Computed values

According to optB88-vdW, Ba1 Pb2 Sn1 Te4 (P4/mmm) has a directional harmonic mean hole mass ⟨1/m_h*⟩⁻¹ of 0.223 m₀.
At the r²SCAN level, Mg3Zn3GeO8 (C2/m) (remark: doubtful) shows a directional harmonic mean hole mass ⟨1/m_h*⟩⁻¹ of 0.858 m₀.